Simulation summary

When double perovskite AlO6Sr2Ta (Fm-3m, No. 225) ([110] axis strained by +2%, remaining dimensions unchanged) is calculated with DFT (r2SCAN), the onset of strong absorption (10 per μm) is 4.821 eV, the reflectance at 589 nm is 12.64 %, the refractive index at 589 nm is 2.104, the extinction coefficient at 589 nm is 0.000, the refractive index at 193 nm is 1.641 and the extinction coefficient at 193 nm is 0.759. We ran hybrid DFT (HSE06) on V3NiN (Pm-3m) and found that its volume is 11.2 Å³ per atom. When V11Fe (Immm) is calculated with PET-OMat-S (machine-learned potential), the volume is 13.1 Å³ per atom. When Cu3NiTe4 (P-43m, No. 215) is calculated with hybrid DFT (HSE06), the density of states within about 0.2 eV of the Fermi level is 0.520 states/eV per atom. We ran DFT (r2SCAN) on GaN3SiSn (Cc, No. 9) and found that its mean distance from the Sn site to its 4 nearest neighbours is 2.450 Å. When AlBaGe (P-6m2, No. 187) is calculated with PET-OMAD-S (machine-learned potential) (remark: without LO-TO splitting), the top optical phonon is 337 cm⁻¹. When BaBi2HfO6 (R3, No. 146) (sheared by +0.75% between the [0001] and [1-100] axes) is calculated with hybrid DFT (HSE06), the theoretical band gap is 4.08 eV. We ran DFT (r2SCAN) on In2La4O (I4/mmm, No. 139) and found that its density is 6.276 g/cm³, its mean distance to the nearest neighbour is 2.866 Å, its lattice constant a is 4.928 Å, its lattice constant c is 17.46 Å and its mean distance from the In site to its 9 nearest neighbours is 3.468 Å. We ran DFT (PBEsol) on Al2AsP (P-3m1, No. 164) and found that its density of states within about 0.4 eV of the Fermi level is 0.199 states/eV per atom. We ran MACE-MPA-0 (machine-learned potential) on Hg4SSeTe2 (I-4, No. 82) (under biaxial strain of +2.4% in the (100) plane) and found that its energy relative to the unstrained cell is 4.094 meV/atom and its mean in-plane stress, positive in tension is 0.827 GPa. We ran DFT-LDA on BrCa2N2 (C2/c, No. 15) (ε_biax = +1% in the (010) plane, all other strains zero) (remark: doubtful: the average over energy may be far from the value at the Fermi level itself, and can even change the other way) and found that its density of states within about 0.2 eV of the Fermi level is 0.430 states/eV per atom. When Cd2Hg3Se5 (R3m, No. 160) is calculated with DFT (r2SCAN), the volume is 29.4 Å³ per atom. When Al2NiPt (P4/mmm, No. 123) is calculated with DFT-LDA, the energy of formation is -0.86 eV per atom. When Cu3MnNiPd4 (Fmm2, No. 42) (pressurized to 2 GPa) is calculated with DFT (r2SCAN), the volume is 13.1 Å³ per atom. When Ti4O5 (I4/m) (-1% biaxial strain in the (100) plane) is calculated with DFT (r2SCAN), the density of states within about 0.2 eV of the Fermi level is 0.449 states/eV per atom, the energy relative to the unstrained cell is -0.173 meV/atom and the mean in-plane stress, positive in tension is -0.692 GPa. We ran r2SCAN+rVV10 on pyrite-type N2Si (uniaxial strain ∥ [001]: +2.4%) and found that its mean electron mass is 0.62 electron masses.